rhombohedral BaTiO₃, magnesium on the titanium site, at the chemical-potential limit giving the lowest formation energy, Δμ(Mg) = -4.85 eV, Δμ(Ti) = -8.9 eV (elemental references) by r²SCAN with HSE06 band edges (remark: not checked against measurements) -> defect formation energy of the 0 charge state for E_F at the valence band edge 2.40 eV, defect formation energy of the -2 charge state for E_F at the valence band edge 3.65 eV, formation energy ΔE_f with the Fermi level at the center of the bandgap -0.31 eV
HfZrO₄ (hafnium zirconium oxide) (Cmmm), lanthanum on the hafnium site, at the chemical-potential limit giving the lowest formation energy, Δμ(La) = -8.08 eV, Δμ(Hf) = -9.21 eV (elemental references) by r²SCAN with HSE06 band edges (remark: the host itself is unstable; the chemical potentials are unsure; not checked against measurements) -> defect formation energy of the +1 charge state for E_F at the valence band edge 2.57 eV
wurtzite CdSe, manganese on the cadmium site, at the chemical-potential limit giving the lowest formation energy, Δμ(Mn) = -0.54 eV, Δμ(Cd) = 0 eV (elemental references) by r²SCAN+rVV10 with HSE06 band edges (remark: the defect may not keep this charge in a larger cell; not checked against measurements) -> defect formation energy of the +2 charge state for E_F at the valence band edge 0.69 eV, defect formation energy of the +1 charge state for E_F at the valence band edge 0.24 eV
InAl₃P₄ (indium aluminum phosphide) (P4̄3m), barium on the aluminum site, ordered alloy, at the chemical-potential limit that minimizes the defect formation energy, μ_Ba = -2.41 eV and μ_Al = -1.19 eV referenced to the elements by r²SCAN with HSE06 band edges + a polaron self-interaction correction (remark: not converged with the cell's size; not checked against measurements) -> defect formation energy of the 0 charge state for E_F at the valence band edge 3.46 eV